DFT results

- reaction Ir(EtCp)(CO)2* → Ir(EtCp)(CO)* + CO* on Ir(111) precovered with 5.6 CO per nm², supercell area of 1.61 nm²: r2SCAN+rVV10//rev-vdW-DF2 (remark: the same calculation in rev-vdW-DF2 missed its lab check on clean surfaces' barriers; it binds differently on the clean surface; the top lies below the separated reactants or products) change in transition-state energy from the clean surface, with both energies relative to the gas 0.79 eV
- short-circuited NiSi2(111)/Al0.86B0.14N(0001)/NiSi2(111) capacitor with a wurtzite film and Si-terminated electrodes, film 8 cation layers thick, zigzag-chain ordering of the rarer cation, CaF2-type NiSi2 coherently strained to the film, abrupt monodomain model: LDA on r2SCAN+rVV10 geometries (remark: not checked against measurements; the electrode is strained by up to 5.8%; an electrode reconstructed) out-of-plane electric field in the film (negative when opposite to the polarization) 3.5 MV/cm
- Pd_3 on H-terminated Si(100)-(2×1), one H per dimer atom, lowest-energy configuration found, surface reaction allowed: r2SCAN+rVV10 (remark: an atom lies within the surface; it reacts with the surface, and a lower structure may well be missing) shortest Pd-Pd internuclear distance in the cluster 2.84 Å, shortest bond length to surface Si 2.35 Å, cluster net charge from Bader analysis -1.45 e, Hirshfeld net spin population N↑ − N↓ of the cluster 0.0 μB, E_adh, frozen free-cluster reference (positive = bound) 9.53 eV
- HfO2(-111) (monoclinic, fluorinated surface, 18.3 F/nm²), ligand transfer F* + Al(CH3)3 → CH3* + AlF(CH3)2, which hands CH3 to a top Hf atom (originally bonded to 5 F and 3 O; already with 2 CH3 in place of as many F), 1.31 nm² supercell: rev-vdW-DF2//r2SCAN+rVV10 (remark: not checked against measurements; a surface atom is also pulled from its site; the starting surface has a lower form; the surface is metastable, as it has a lower form) energy of reaction between the separated reactants and the separated products 0.60 eV, reaction energy from the separated reactants to the adsorbed products, before desorption -1.22 eV, energy change on desorption of the gaseous product 1.83 eV
- Ge-O bond-breaking step in wet etching of GeO2 (modeled by the Ge(OH)3-OGe(OH)3 cluster) by liquid water, pure water, 6 explicit water molecules added, via the associative pathway: LC-ωPBE-D3(BJ)/SMD//B3LYP-D4 (remark: this method missed its lab check) Gibbs free energy of the product complex relative to the separated reactants at 25 °C 11.4 kJ/mol
- one H2 molecule on free-standing monolayer 1H-MoSe2 with a vacancy of one Mo and three of its Se neighbours (cut from the upper face): RPBE-D3(0) on r2SCAN+rVV10 geometries (remark: r2SCAN+rVV10 missed its lab check on the few such cases measured; the defect has reconstructed, with an atom moved to another site; one such state, which may not be the lowest) energy of the dissociated, chemisorbed fragments relative to the free molecule -0.265 eV
- 5-atom Sb cluster on β-Si3N4(10-10) with 4.5 NH2 and 4.5 NH per nm², most favorable stacked or standing-up configuration: r2SCAN+rVV10 shortest Sb-Sb internuclear distance in the cluster 2.83 Å, shortest bond length to surface H 2.99 Å, cluster net charge from Bader analysis 0.05 e, Hirshfeld net spin population N↑ − N↓ of the cluster 1.0 μB, E_adh, frozen free-cluster reference (positive = bound) 0.83 eV
- monoclinic ZrO2, Ca_Zr-Va_O associate, charge 0, on the O site with 3 Zr at 2.05 to 2.16 Å, atom: Ca with 6 O at 2.20 to 2.34 Å, part of the defect: HSE06 ΔSCF on r2SCAN geometries (remark: such values missed their lab check, which had only other elements) Ca 2p core-level binding energy shift relative to substitutional Ca on the Zr site in charge state -2 0.95 eV
- amorphous In-Ga-Zn oxide (In:Ga:Zn = 3:1:1), O atom (neighbours In at 2.07 Å (which has 5 O), In at 2.10 Å (6 O), In at 2.10 Å (5 O)), defect-free, quenched sample 5, 1 eV broadening, energy scale calibrated to ZnO's measured peak: r2SCAN with a full core hole (remark: such values missed their lab check; a learned potential made the glass) O K-edge XAS peak position (5th of 5 peaks) 545.7 eV
- bare Cu(111), C atom (in CO; bonded to O, and to 3 Cu of the surface) of the adsorbed product of the step Ni(CO)4 → Ni(CO)3* + CO*, coverage 1.14 per nm²: RPBE ΔSCF on r2SCAN+rVV10 geometries (remark: not checked against measurements; the product may have lower forms) C 1s BE shift (adsorbate-free surface WF added, ref. C bound to O and Ni in Ni(CO)4 gas) -3.54 eV
- (101) face of alpha-cristobalite SiO2 carrying 4.9 hydroxyls per square nanometre as single silanols, surface O atom (bonded to Si, and to V of the adsorbate; 0.1 Å above the adsorbate-free surface's top heavy atom) beside the adsorbed product of the step O-VOCl2* + H2O → O-VCl2(OH)2* (earlier: VOCl3 binds at O-H and loses Cl as HCl), adsorbate coverage of 0.61 per nm²: PBEsol ΔSCF on r2SCAN+rVV10 geometries (remark: its lab check passed, but had no case like this; the product may have lower forms) binding energy Eb of the oxygen 1s level with respect to the vacuum level of the surface without adsorbates (calibrated to one measured line) 537.31 eV, O 1s binding energy shift relative to the substrate peak -0.63 eV
- the gas-phase dissociation Ru(CO)4(py)⁺ → Ru(CO)4⁺ + pyridine, py: pyridine: ωB97M-V//ωB97X-D3(BJ) (remark: not checked against measurements; far from the other functionals) reaction energy for dissociation at 0 K 1.82 eV